Formula; Symmetry; System; Method; Result
beta-brass (CuZn); Pm-3m; (110) surface, 6.2 Å film; PBEsol; WF 4.68 eV
lautite (CuAsS); -; (010) face, film thickness 3.8 Å; PBE; electron affinity (EA) 4.87 eV
orthorhombic lead iodide (PbI2); Cmce; 2D sheet, 3 monolayers; rev-vdW-DF2; average electron effective mass 0.25 m0
hexagonal ZrNbN2; P-6m2; neutral N_i defect, cell size N_atoms = 36; PBE; electronic DOS in a window of about ±0.4 eV centered on the Fermi energy 0.342 states/eV per atom